{"formula": "Mg2In7", "sg": "P-31m", "case": "(0001) surface, 14.6 Å film", "xc": "HSE06", "remark": "doubtful: the k-mesh, or the interpolation on it, may be too coarse", "work function [eV]": 4.10}
{"formula": "CuBC4N4", "sg": "P-43m", "case": "Re substituting for Cu, 1 in 4", "xc": "PBEsol", "substitution energy [eV]": 3.78}
{"formula": "Hf2Ge", "sg": "I4/mcm", "case": "Be substituting for Ge, 1 in 8", "xc": "HSE06", "substitution energy [eV]": 1.89}
{"formula": "L12 GeNi3", "xc": "LDA", "density of states within about 0.4 eV of the Fermi level [states/eV per atom]": 0.702}
{"formula": "Sr3MgN", "sg": "Pm-3m", "xc": "r2SCAN", "density of states within about 0.4 eV of the Fermi level [states/eV per atom]": 0.753}
{"formula": "NiCr2O4", "sg": "I41/amd", "case": "Fe substituting for Ni, 1 in 4", "xc": "HSE06", "net spin moment of the cell [μB]": 34, "largest spin moment on one atom [μB]": 3.642}
{"formula": "Mo2Nb", "sg": "P-3m1", "xc": "PBEsol", "volume [Å³/atom]": 15.9}
{"formula": "Ti5Rh3", "sg": "P63/mcm", "case": "neutral Ti vacancy (8-fold site), 32-atom cell", "xc": "LDA", "density of states within about 0.4 eV of the Fermi level [states/eV per atom]": 1.222}
{"formula": "HfTiZr2Se2Te6", "sg": "P1", "xc": "optPBE-vdW", "remark": "doubtful: it includes the strain energy of another functional's geometry", "energy of mixing from HfZrSeTe3 and TiZrSeTe3 in the Cm structure [meV/atom]": 2.553}
{"formula": "AlMo2O8Tl", "sg": "P-3m1", "case": "neutral molybdenum-site vacancy, 36-atom cell", "xc": "HISS", "computed widest gap near the Fermi level [eV]": 3.562, "computed gap between filled and empty levels [eV]": 3.562, "net spin moment of the cell [μB]": 6, "largest spin moment on one atom [μB]": 1.953}
{"formula": "NiV3", "sg": "Pm-3n", "xc": "HSE06", "density of states within about 0.4 eV of the Fermi level [states/eV per atom]": 0.847}
{"formula": "Ca2Ga4GeSn", "sg": "Cmmm", "xc": "r2SCAN", "density of states within about 0.4 eV of the Fermi level [states/eV per atom]": 0.409, "energy of mixing from CaGa2Sn and CaGa2Ge in the P4/mmm structure [meV/atom]": 5.790}